First-principles data

cubic strontium titanium oxide, silicon on the strontium site (Si_Sr) | r²SCAN (remark: the perfect host is probably unstable at 0 K) | closest silicon–oxygen distance, charge state +2: 1.64 Å | Δr(Si) from the lattice site, q = +2: 1.32 Å | closest silicon–oxygen distance, charge state 0: 1.81 Å | Δr(Si) from the lattice site, q = 0: 0.93 Å
hexagonal germanium oxide, silicon on the germanium site (Si_Ge) | HSE06 (remark: this charge state isn't settled) | closest silicon–oxygen distance, charge state 0: 1.62 Å | Δr(Si) from the lattice site, q = 0: 0.03 Å